Computed values

With r²SCAN, we obtain for MnPS [Pmn21] a 3d orbital population per Mn atom (occupied states) of 5.4, a barycentre of the filled part of the Mn 3d band referenced to the Fermi energy of -3.73 eV, a 3p orbital population per P atom (occupied states) of 3.6, a barycentre of the filled part of the P 3p band referenced to the Fermi energy of -4.05 eV, a 3p orbital population per S atom (occupied states) of 4.6 and a barycentre of the filled part of the S 3p band referenced to the Fermi energy of -4.78 eV.